{"compound": "Ta(OMe)5 adsorbed on α-cristobalite SiO2(101) with 4.9 single silanols per nm²", "system": "coverage 0.61 × 10¹⁴ cm⁻², molecular state", "method": "r2SCAN+rVV10", "remark": "this method missed its lab check; counts from the monomer, though the vapour can be largely dimers", "adsorption energy (negative if bound) [eV]": -1.42}
{"compound": "bare m-ZrO₂(-111) with adsorbed NF₃", "system": "coverage 0.75 × 10¹⁴ cm⁻², molecular state", "method": "RPBE-D3//r2SCAN+rVV10", "remark": "not checked against measurements; at best metastable, as a reacted form is lower in r2SCAN+rVV10", "adsorption energy (negative if bound) [eV]": -0.19}
{"compound": "H₂S adsorbed on F-terminated Si(111), with one F on each top Si atom", "system": "coverage 0.87 × 10¹⁴ cm⁻², molecular state", "method": "CCSD(T)-corrected RPA+rSE//r2SCAN+rVV10", "remark": "not checked against measurements; an idealized termination", "adsorption energy (negative if bound) [eV]": -0.12}
{"compound": "CH3 adsorbed on Ru(0001) precovered with 1.9 (EtCp) per nm²", "system": "1.59 nm² cell", "method": "r2SCAN+rVV10//rev-vdW-DF2", "remark": "the same calculation in rev-vdW-DF2 missed its lab check on clean surfaces", "adsorption energy E_ads (negative = bound) [eV]": -2.22}
{"compound": "BCl₃ on hydroxylated bixbyite Y₂O₃(111) with 3.1 bridging OH per nm²", "system": "coverage 0.52 × 10¹⁴ cm⁻², molecular state", "method": "rev-vdW-DF2//r2SCAN+rVV10", "remark": "not checked against measurements", "adsorption energy (negative if bound) [eV]": -3.17}
{"compound": "SiH₂ adsorbed on OH-terminated amorphous HfO₂ (6.7 OH nm⁻²)", "system": "coverage 0.84 × 10¹⁴ cm⁻², molecular state", "method": "RPBE-D3//r2SCAN+rVV10", "remark": "not checked against measurements; one small patch, and a learned potential made the glass; at best metastable, as a reacted form is lower in r2SCAN+rVV10; a bond of the surface opens", "adsorption energy (negative if bound) [eV]": -0.77}
{"compound": "cyclo[C(CH2CH3)(SiI3)CHCHCHCH] adsorbed on Ni-terminated δ-Ni2Si(100) (axes b < a < c)", "method": "optB88-vdW//rev-vdW-DF2", "remark": "the same calculation in rev-vdW-DF2 missed its lab check", "adsorption energy E_ads (negative = bound) [eV]": -2.05, "ΔEf [CH₄(g)/SiH₄(g)/HI(g)/H₂(g) reference] [eV]": 2.85}
{"compound": "MeOH adsorbed on bare θ-TaN(0001), ending in Ta", "system": "coverage 1.12 × 10¹⁴ cm⁻², molecular state", "method": "RPBE", "remark": "the same calculation in r2SCAN+rVV10 missed its lab check; the surface is metastable, as it has a lower form; at best metastable, as a reacted form is lower in r2SCAN+rVV10", "adsorption energy (negative if bound) [eV]": -0.44}